Calculated properties

According to DD-PBE0, an O vacancy in amorphous In-Sn-Zn oxide (In:Sn:Zn = 4:1:1) (remark: a learned potential made the glass; not checked against measurements; only 5 of 24 sites gave a value; in r2SCAN it would probably ionise first at most sites; a larger cell would probably lower r2SCAN's barrier at most sites) has a σ_sites of the minimum single-hop vacancy hopping barrier, q = 0 of 0.67 eV.

According to HISS, F_O in amorphous In-Ga oxide (In:Ga = 1:2) (remark: a learned potential made the glass; not checked against measurements; a lower hop is often missed; one hop doesn't show how mobile it is; the sites that gave a value needn't be typical) has a σ(Em,min) over sites, F single hop, q = +1 of 0.81 eV.

At the DFT-HSE06 level, a single F-for-O substitution in a low-density model of amorphous InGaZnO4 at 5.24 g/cm³ (remark: a learned potential made the glass; not checked against measurements; a lower hop is often missed; one hop doesn't show how mobile it is) shows a σ(Em,min) over sites, F single hop, q = +1 of 0.71 eV.

At the DFT-r2SCAN level, a single H trapped at an O vacancy in amorphous In–Y–O with an In:Y cation ratio of 5:1 (remark: a learned potential made the glass; not checked against measurements; in r2SCAN it would probably ionise first at some sites) shows a site-to-site standard deviation of the minimum single-hop barrier from metal-bound H to a hydroxyl, q = +1 of 0.45 eV and a lowest single-hop barrier, standard deviation over sites (q = +1, H moves among the metals) of 0.75 eV.

At the DFT-HSE06 level, H_i defect in amorphous In-Si-Zn oxide, cation ratio In:Si:Zn = 3:1:2 (remark: a learned potential made the glass; not checked against measurements; in r2SCAN it would probably ionise first at some sites; a larger cell would probably lower r2SCAN's barrier at some sites) shows a site-to-site standard deviation of the minimum single-hop barrier from metal-bound H to a hydroxyl, q = -1 of 0.36 eV.

According to DFT-HSE06, H at an interstitial site in amorphous In-Sc oxide (In:Sc = 5:1 at. ratio) (remark: a learned potential made the glass; not checked against measurements) has a σ(Em,min) over sites, proton hop to another O, q = +1 of 0.26 eV.

At the HSE06 (relaxed in HSE06) level, two H trapped at one O vacancy in amorphous In–Zn–O with an In:Zn cation ratio of 2:1 (remark: a learned potential made the glass; not checked against measurements; in r2SCAN it would probably ionise first at some sites) shows a lowest single-hop barrier, standard deviation over sites (q = 0, H moves among the metals) of 0.45 eV.

According to DD-PBE0, Cl_i defect in amorphous In-Ga-Zn oxide, cation ratio In:Ga:Zn = 5:1:6 (remark: a learned potential made the glass; not checked against measurements; a lower hop is often missed; one hop doesn't show how mobile it is) has a σ(Em,min) over sites, Cl single hop, q = -1 of 0.52 eV.